Crystal & Space group & Theory & Density of states within about 0.4 eV of the Fermi energy [states/eV per atom] & Total energy with respect to the Imm2 structure [meV per atom] \\
\hline
Cu2GeSe3 (copper germanium selenide) & No. 157 & r2SCAN meta-GGA & 0.440 & 81.59 \\